First-principles data

| Formula | Space group | Case | Functional | Total magnetic moment per cell [μ_B] | max. atomic spin moment m_s [μ_B] | Magnitude of the largest atomic orbital magnetic moment [μ_B] |
|---|---|---|---|---|---|---|
| rhombohedral OsLi₄H₆ | No. 167 | cobalt replacing osmium, site fraction 1/4 | r2SCAN+SOC | 0.996 | 0.660 | 0.009 |